monoclinic C4H6N2Te3 (#14) / r²SCAN+D3(BJ) / orientationally averaged effective hole mass (harmonic average) 1.349 m_e